transition-state theory on r2SCAN+rVV10 (no better than guessing on published processes) predicts that the initial uptake of (cyclopentadienyl)tris(dimethylamido)hafnium after the inhibitor butanal (100 Pa; a full layer wherever it stays) on bare Ru(0001) versus amorphous SiO2 with 4.1 OH per nm² (precursor at 10 Pa) (remark: this method missed its lab check on sticking probabilities; first steps on ideal surfaces, not a film's selectivity; one patch of a glass that a learned potential made; the slab has a lower form; this approach missed its lab check on selectivity; uptake on Ru(0001) may be too high) has a decadic logarithm of the uptake rate ratio r(Ru(0001))/r(SiO₂) at 150 °C of -14.3, a decadic logarithm of the uptake rate ratio r(Ru(0001))/r(SiO₂) at 250 °C of -13.6 and a decadic logarithm of the uptake rate ratio r(Ru(0001))/r(SiO₂) at 350 °C of -13.1.